Sr3Zr2O9 (Cmc21)
functional: r2SCAN+rVV10
formation energy: -3.04 eV per atom

K2CuSb (Cmcm)
functional: HSEsol
formation energy: -0.39 eV per atom

NbThSCl7 (P-1)
functional: r2SCAN+rVV10
formation energy: -1.97 eV per atom

Li13Si3 (Pm-3m)
functional: PBE
formation energy: -0.18 eV per atom